Simulation summary

Formula; Space group; Functional; Remark; Mixing energy relative to LuVO4 and LaVO4 in the I41/amd structure [meV atom⁻¹]
LaLuV2O8; I-4m2; DFT-HSE06; doubtful: it includes the strain energy of another functional's geometry; 25.49